crystal  symmetry  method  result
RbBaUO4  I4mm  r2SCAN+U  average QTAIM atomic volume of Rb 24.8 Å3; average QTAIM atomic volume of Ba 26.6 Å3; average QTAIM atomic volume of U 15.1 Å3; average QTAIM atomic volume of O 16.2 Å3
BaRhPdIn₂  P4/nmm  DFT-r2SCAN  ρλ product along the least favorable axis 26.7 ×10⁻¹⁶ Ω m²